Simulation summary

| formula | symmetry | system | method | density of states within about 0.2 eV of the Fermi energy [states/eV per atom] |
|---|---|---|---|---|
| Pt3CuSn6 | R-3m | - | SCAN+rVV10 | 0.308 |
| Co₄Al₂Si₃Ge | Cm | pressure: 15 GPa | DFT (LDA) | 0.271 |